transition-state theory on r2SCAN+rVV10 with RPBE's prefactor gives a single cobalt adatom at the B-type step edge, with its triangular microfacet, on nickel (111) (remark: this method missed its lab check on barriers; the adatom is metastable, as it's lower once it enters or rearranges the surface) a downhill hop rate across the step edge, per path, 25 °C of 0.62 s⁻¹, a downhill hop rate across the step edge, per path, 100 °C of 210 s⁻¹, a downhill hop rate across the step edge, per path, 250 °C of 160000 s⁻¹ and a downhill hop rate across the step edge, per path, 400 °C of 6.1e+06 s⁻¹.

transition-state theory on PBEsol with r2SCAN+rVV10's prefactor predicts that Cu/Au(100), single adatom at a close-packed step (remark: the same calculation in r2SCAN+rVV10 missed its lab check on barriers) has a downhill hop rate across the step edge, per path, 25 °C of 1.7e-05 s⁻¹, a downhill hop rate across the step edge, per path, 100 °C of 0.053 s⁻¹, a downhill hop rate across the step edge, per path, 250 °C of 510 s⁻¹ and a downhill hop rate across the step edge, per path, 400 °C of 83000 s⁻¹.

transition-state theory on PBEsol with r2SCAN+rVV10's prefactor gives Nb/Ag(100), single adatom at a close-packed step (remark: the same calculation in r2SCAN+rVV10 missed its lab check on barriers; the adatom is metastable, as it's lower once it enters or rearranges the surface) a downhill hop rate across the step edge, per path, 25 °C of 2.6e-08 s⁻¹, a downhill hop rate across the step edge, per path, 100 °C of 0.00029 s⁻¹, a downhill hop rate across the step edge, per path, 250 °C of 12 s⁻¹ and a downhill hop rate across the step edge, per path, 400 °C of 4200 s⁻¹.

transition-state theory on PBEsol with r2SCAN+rVV10's prefactor gives a single In adatom at an A step (with a square microfacet) of Re(0001) (remark: the same calculation in r2SCAN+rVV10 missed its lab check on barriers) a downhill hop rate across the step edge, per path, 25 °C of 7e+08 s⁻¹, a downhill hop rate across the step edge, per path, 100 °C of 3e+09 s⁻¹, a downhill hop rate across the step edge, per path, 250 °C of 1.6e+10 s⁻¹ and a downhill hop rate across the step edge, per path, 400 °C of 4e+10 s⁻¹.

transition-state theory on RPBE gives a single Fe adatom at a close-packed step of fcc Co(100) (remark: the same calculation in r2SCAN+rVV10 missed its lab check on barriers) a downhill hop rate across the step edge, per path, 25 °C of 4.2e-05 s⁻¹, a downhill hop rate across the step edge, per path, 100 °C of 0.11 s⁻¹, a downhill hop rate across the step edge, per path, 250 °C of 800 s⁻¹ and a downhill hop rate across the step edge, per path, 400 °C of 110000 s⁻¹.

transition-state theory on PBEsol with r2SCAN+rVV10's prefactor predicts that a single platinum adatom at the B-type step edge, with its triangular microfacet, on iridium (111) (remark: the same calculation in r2SCAN+rVV10 missed its lab check on barriers) has a downhill hop rate across the step edge, per path, 25 °C of 41000 s⁻¹, a downhill hop rate across the step edge, per path, 100 °C of 1.4e+06 s⁻¹, a downhill hop rate across the step edge, per path, 250 °C of 7.3e+07 s⁻¹ and a downhill hop rate across the step edge, per path, 400 °C of 6.7e+08 s⁻¹.

transition-state theory on r2SCAN+rVV10 gives Cr/W(110), single adatom at a close-packed step (remark: this method missed its lab check on barriers; functionals disagree on its spin; the slab's magnetism may be an artefact) a downhill hop rate across the step edge, per path, 25 °C of 0.056 s⁻¹, a downhill hop rate across the step edge, per path, 100 °C of 32 s⁻¹, a downhill hop rate across the step edge, per path, 250 °C of 45000 s⁻¹ and a downhill hop rate across the step edge, per path, 400 °C of 2.5e+06 s⁻¹.

transition-state theory on r2SCAN+rVV10 with PBEsol's prefactor gives a single tungsten adatom at the B-type step edge, with its triangular microfacet, on ruthenium (0001) (remark: this method missed its lab check on barriers; the adatom is metastable, as it's lower once it enters or rearranges the surface; the program warned about an electronic state; the slab's magnetism may be an artefact) a downhill hop rate across the step edge, per path, 25 °C of 1.1e-07 s⁻¹, a downhill hop rate across the step edge, per path, 100 °C of 0.00086 s⁻¹, a downhill hop rate across the step edge, per path, 250 °C of 23 s⁻¹ and a downhill hop rate across the step edge, per path, 400 °C of 6600 s⁻¹.